compound & case & theory & remark & result \\
\hline
ligand-exchange pathway from MoH(O)2Cl + AlH3 to MoH2(O)2 + AlH2Cl in the gas phase & - & transition-state theory with Eckart tunneling on PBE0-D3(BJ)//ωB97X-D3(BJ) & not checked against measurements; in ωB97M-V at 300 °C it's limited by collisions, so only an upper bound; one step's saddle wasn't found in DFT; overstated, as the saddle lies below the reactants; the pair may be trapped as a complex & log10 of the rate constant in cm³ molecule⁻¹ s⁻¹ (100 °C, high-pressure limit) -9.4; log10 of the rate constant in cm³ molecule⁻¹ s⁻¹ (200 °C, high-pressure limit) -9.3; log10 of the rate constant in cm³ molecule⁻¹ s⁻¹ (300 °C, high-pressure limit) -9.3; log10 of the rate constant in cm³ molecule⁻¹ s⁻¹ (400 °C, high-pressure limit) -9.3 \\
CH3CH2CH3 adsorbed on Al-terminated Ni2Al3(10-11) & - & detailed balance with unit sticking on r2SCAN+rVV10//rev-vdW-DF2 & the same calculation in rev-vdW-DF2 missed its lab check on binding energies & log10 of the desorption rate constant in s⁻¹ (200 °C) 11.9; log10 of the desorption rate constant in s⁻¹ (300 °C) 12.3; log10 of the desorption rate constant in s⁻¹ (400 °C) 12.6 \\
single Ti adatom on 3% biaxially tensile-strained W(110) & - & GGA-PBEsol & the same calculation in r2SCAN+rVV10 missed its lab check on metal adatoms & adsorption energy from the free atom (negative if bound) -6.007 eV \\
Ni(cyclo[C(CHCH3)CHCHCHCH]) on the Al-terminated NiAl(100) surface & - & rev-vdW-DF2 & - & shortest bond from adsorbate Ni to surface Al 2.31 Å; shortest bond from adsorbate Ni to surface Ni 2.64 Å; shortest bond from adsorbate C to surface Al 2.10 Å; longest C-C bond length within the adsorbate 1.54 Å; longest Ni-C bond length within the adsorbate 2.29 Å \\
gas-phase dissociative electron attachment e⁻ + HfCl2(NEtMe) → HfCl2 + NEtMe⁻ & - & CCSD(T)//ωB97X-D3(BJ) & not checked against measurements; spin-contaminated & thermochemical threshold energy at 0 K 3.46 eV \\
thermal ALD of copper films on the Cu(111) substrate by sequential exposures to [Cu(acac)2] and N2O & doses: 10 Pa for 2 s then 100 Pa for 10 s, with 5 s purges, acac: acetylacetonate & a mean-field microkinetic model on r2SCAN+rVV10//rev-vdW-DF2 (worse than guessing on published processes) & this model missed its lab check; the precursor already loosens a ligand as it lands; the model has no sink for the precursor's carbon, so any that stays limits growth; no sign that the precursor is stable; saturation is unsure, as dense layers rebuild the surface & highest temperature of the ALD window (scanned from 50 to 400 °C) 350 °C \\
Ru(0001), with a quarter layer of O in hcp hollows (2×2) & C atom (bonded to O and Co, and to 3 Ru of the surface; one of 3 alike) of intact adsorbed Co(CO)3(NO), coverage 0.99 per nm² & r2SCAN on r2SCAN+rVV10 geometries & - & Bader charge of C (ground state) 0.51 e; Bader charge of C (with the core hole, counting its charge) -0.20 e; adsorbate's gain of Bader electrons with the core hole (which overstates the charge transfer) 1.09 \\
reaction Al(C2H5)(hfac)* → Al(C2H5)* + hfac* on Al/Cu-terminated η2-CuAl(001) (axes b < c < a) & hfac: hexafluoroacetylacetonate & rev-vdW-DF2 & this method missed its lab check; only an estimate, as no saddle converged; further bonds break past the saddle & activation barrier from the adsorbed reactant 1.79 eV \\